Calculated properties

MgCl2 (10-14), top Mg atom (originally bonded to 5 Cl) carrying 2 CH3CN, A = 1.56 nm² per surface cell | r2SCAN+rVV10 (remark: a state may be metastable) | atoms-in-molecules (AIM) Bader charge of Mg: 1.76 e | total Bader charge of the ligands: -0.01 e | outward displacement of the Mg atom: 0.30 Å | shortest Mg–surface bond length: 2.42 Å | residual coordination number of the Mg atom to the surface: 4